Computed values

Calculations on a Ga atom (neighbours O at 1.86, 1.90 and 1.92 Å; nearest metal Zn at 2.92 Å; 1.91 Å from the defect) with the most spin in its sphere at an O vacancy (charge +1; the missing O was bonded to 1 Ga and 3 Zn; nearest metals Ga at 1.9 Å, Zn at 2.5 Å, Zn at 2.6 Å, Zn at 2.7 Å and Ga at 3.6 Å) in amorphous Ga-Zn mixed oxide with a molar Ga-to-Zn ratio of 1:1 with HSE06 on r2SCAN geometries (remark: not checked against measurements; a learned potential made the glass; this method's Ga and In couplings were 30 to 70% too small in two measured radicals; the isotropic part lacks core polarization; this form is never the stable one in HSE06) yield an isotropic ⁶⁹Ga hyperfine coupling of 3303 MHz, a principal ⁶⁹Ga hyperfine value (smallest in size) of 3225 MHz, a principal ⁶⁹Ga hyperfine value (middle in size) of 3226 MHz and a principal ⁶⁹Ga hyperfine value (largest in size) of 3458 MHz. Calculations on a Ga atom (neighbours O at 1.83, 1.85, 1.86 and 1.92 Å; nearest metal Zn at 2.89 Å; 6.32 Å from the defect) at an O vacancy holding one H (charge 0; as H on metal; the missing O was bonded to 3 In and 1 Zn; nearest metals In at 2.1 Å, Zn at 2.3 Å, In at 2.5 Å, In at 2.8 Å and Ga at 3.0 Å) in non-crystalline InGaZnO4 with HSE06 on r2SCAN geometries (remark: not checked against measurements; a learned potential made the glass; this method's Ga and In couplings were 30 to 70% too small in two measured radicals; the isotropic part lacks core polarization; this form is never the stable one in HSE06) yield an isotropic ⁶⁹Ga hyperfine coupling of -37.0 MHz, a principal ⁶⁹Ga hyperfine value (smallest in size) of -26.7 MHz, a principal ⁶⁹Ga hyperfine value (middle in size) of -42.1 MHz and a principal ⁶⁹Ga hyperfine value (largest in size) of -42.4 MHz.